Computed values

compound, space group, case, functional, remark, E_form [eV]
Ir-In-Al compound Ir₃InAl₂, P4/mmm, "Nᵢ×, 24-atom simulation cell, with respect to the elemental phases", DFT-PBEsol, -, 2.87
Ga6AlP3As4, Cm, "neutral Al interstitial, 42-atom cell, from the pure elements", DFT-PBEsol, doubtful: a label or description may not fit the structure that was computed, 2.61
Y6InTe5, C2/m, "neutral Y vacancy (site 1 of 2), 36-atom cell, from the pure elements", DFT (LDA), doubtful: it includes the strain energy of another functional's geometry, 1.66
Nb-Mo compound Nb₇Mo₅, Cmmm, "V_Mo× (next to 4 Mo and 4 Nb), 24-atom supercell, Mo-rich conditions", PET-MAD-S 1.6 (machine-learned potential), -, 3.16
Cs3AgF4, Immm, "neutral Ag vacancy, 32-atom cell, from the pure elements", r²SCAN+D3(BJ)-ATM, -, 0.74
Y-Ni-In compound YNi₄In, F4̄3m, "Nᵢ×, 24-atom simulation cell, with respect to the elemental phases", DFT-HSE06, doubtful: it includes the strain energy of another functional's geometry, 0.94
ZrTiSnS₆ (zirconium titanium tin sulfide), -, "Zr_Sn× in a sheet, 36-atom simulation cell, with respect to the elemental phases", PET-OMAD-S (machine-learned potential), doubtful, -3.89
RuPt4NiGe4, Amm2, "neutral Ge vacancy (next to 2 Ni, 4 Pt and 2 Ru), 30-atom cell, from the pure elements", TM, doubtful: it includes the strain energy of another functional's geometry, 2.67
Ta-Pd-Zn compound TaPd₅Zn₄, P4/mmm, "V_Ta×, 40-atom simulation cell, with respect to the elemental phases", DFT-r2SCAN, -, 1.87
Ga2Al2PAs3, Pmm2, "neutral H interstitial, 32-atom cell, from the pure elements", vdW-DF-C09, doubtful: it includes the strain energy of another functional's geometry, 1.95
Hf-Ru-Sn compound Hf₅Ru₆Sn, Immm, "Bᵢ×, 24-atom simulation cell, with respect to the elemental phases", DFT-HSE06, doubtful: it includes the strain energy of another functional's geometry, 2.12
Sc₆ZrSe₈ (scandium zirconium selenide), I4/mmm, "Zrᵢ×, 30-atom simulation cell, with respect to the elemental phases", SCAN, doubtful: it includes the strain energy of another functional's geometry, 0.60
V₄ZnC₂S, P6̄m2, "Zn_C×, 32-atom simulation cell, with respect to the elemental phases", r²SCAN+rVV10, -, 4.99
Mg-La-Sc compound Mg₄La₃Sc, P4/mmm, "V_La× (next to 6 La and 8 Mg), 32-atom simulation cell, with respect to the elemental phases", DFT-HSE06, doubtful: it includes the strain energy of another functional's geometry, 1.85
Cu4GaP10, R3m, "neutral Cu vacancy (6-fold site), 30-atom cell, from the pure elements", SevenNet-l3i5 (machine-learned potential), -, 0.74
Ca₃Cu₂Mn₂Sb₄ (calcium copper manganese antimonide), P3̄m1, "V_Sb× (3-fold site), 33-atom simulation cell, with respect to the elemental phases", DFT-PBEsol, -, 3.55
InSiS3, -, "neutral Si-on-In antisite in a sheet, 30-atom cell, from the pure elements", DFT-HSE06, doubtful: it includes the strain energy of another functional's geometry, 1.42
Pd₂SbTe₃, P3̄, "Pd_Sb×, 36-atom simulation cell, with respect to the elemental phases", DFT-r2SCAN, -, 0.38
Mg5PdZn2, Fmmm, "neutral Mg vacancy (6-fold site), 32-atom cell, from the pure elements", DFT-PBEsol, -, 0.60
Zr₃Ta₂Ge₃ (zirconium tantalum germanide), P6₃/mcm, "V_Ta×, 32-atom simulation cell, with respect to the elemental phases", DFT-PBEsol, -, 1.91
Fr2NaTlCl6, Fm-3m, "neutral Na-on-Tl antisite, 40-atom cell, from the pure elements", r²SCAN+D3(BJ), doubtful: the cell's symmetry or starting geometry may have kept it from a lower structure, 1.83
CaLa₂Si₂ (calcium lanthanum silicide), P4/mbm, "Bᵢ×, 30-atom simulation cell, with respect to the elemental phases", DFT-PBEsol, -, 1.04
Sr-Mg-In compound SrMg₄In₈, C2/m, "V_In× (14-fold site), 26-atom simulation cell, with respect to the elemental phases", DFT-r2SCAN, -, 0.68
CoAlSi, F-43m, "neutral Co-on-Al antisite, 24-atom cell, from the pure elements", rev-vdW-DF2, doubtful: it includes the strain energy of another functional's geometry, 0.45